Within PBEsol on rescaled r2SCAN geometries, cubic CoSi [P2₁3] (remark: not checked against measurements) is found to have a bulk Sharvin conductance per unit area in the [101̄] direction at 300 K of 0.0761 ×10¹⁵ S/m².
Within RPBE on rescaled r2SCAN geometries, cubic Mo [Im3̄m] (remark: not checked against measurements) is found to have a bulk Sharvin conductance per unit area in the [011] direction at 300 K of 1.17 ×10¹⁵ S/m².
Within PBEsol + non-self-consistent spin-orbit coupling on rescaled r2SCAN geometries, cubic Nb [Im3̄m] (remark: not checked against measurements) is found to have a bulk Sharvin conductance per unit area in the [11̄1̄] direction at 300 K of 1.92 ×10¹⁵ S/m².
cubic Mo₃Si [Pm3̄n] was studied in RPBE on rescaled r2SCAN geometries (remark: not checked against measurements), where its bulk Sharvin conductance per unit area in the [12̄1] direction at 300 K equals 0.775 ×10¹⁵ S/m².
Within PBEsol + non-self-consistent spin-orbit coupling on rescaled r2SCAN geometries, hexagonal TaN [P6̄m2] (remark: not checked against measurements) is found to have a bulk Sharvin conductance per unit area in the [101̄0] direction at 300 K of 0.0190 ×10¹⁵ S/m².
Within RPBE on rescaled r2SCAN geometries, hexagonal Os [P6₃/mmc] (remark: not checked against measurements) is found to have a bulk Sharvin conductance per unit area in the [11̄00] direction at 300 K of 1.12 ×10¹⁵ S/m².
Within r²SCAN, cubic Au [Fm3̄m] (remark: not checked against measurements) is found to have a bulk Sharvin conductance per unit area in the [011] direction at 300 K of 0.902 ×10¹⁵ S/m².
Within r²SCAN, cubic AlIr [Pm3̄m] (remark: not checked against measurements) is found to have a bulk Sharvin conductance per unit area in the [12̄1] direction at 300 K of 0.309 ×10¹⁵ S/m².